DFT results

crystal & space group & case & method & remark & result \\
\hline
HfNb₂TiO₈ & Pm, No. 6 & neutral V(Nb) (site 1 of 2), supercell of 24 atoms & SOGGA & - & density of states within about 0.4 eV of the Fermi level 0.677 states/eV per atom \\
La₃Pt₄Zn₄ & C2/m, No. 12 & neutral Laᵢ, 33-atom host supercell, chemical potentials taken from the elemental phases & BEEF-vdW & doubtful: it includes the strain energy of another functional's geometry & defect formation energy 2.69 eV \\
V₃C & Pmmn, No. 59 & - & DFT (LDA) & doubtful: it includes the strain energy of another functional's geometry & energy of formation -0.31 eV per atom \\
Ca₆Pd₂Ge & P31m, No. 157 & neutral Cᵢ, 27-atom host supercell, chemical potentials taken from the elemental phases & DFT-HSE06 & doubtful: it includes the strain energy of another functional's geometry & defect formation energy 1.15 eV \\